Mo(N(CH3)2)4 adsorbed on Mo(321) precovered with 10.8 O per nm², 1.67 nm² cell by r2SCAN+rVV10//rev-vdW-DF2 (remark: the same calculation in rev-vdW-DF2 missed its lab check on clean surfaces; the layer rearranges into a higher form than its reference, and a lower one may exist; an adsorbed state may be short-lived) → adsorption energy difference from the bare surface (positive if weaker) 1.30 eV
adsorbed TiI4 on the silicon-terminated (111) surface of C54-phase TiSi2 already bearing 17.6 hydrogen adatoms per square nanometer, lateral cell area: 1.36 nm² by RPBE//rev-vdW-DF2 (remark: the same calculation in rev-vdW-DF2 missed its lab check on clean surfaces; the surface itself rearranges; it may split as it lands; an adsorbed state may be short-lived; the layer has a lower arrangement that the search missed; the search may have missed a lower arrangement of the layer; may include a further rebuilding of the surface; it binds differently on the clean surface) → adsorption energy difference from the bare surface (positive if weaker) 0.39 eV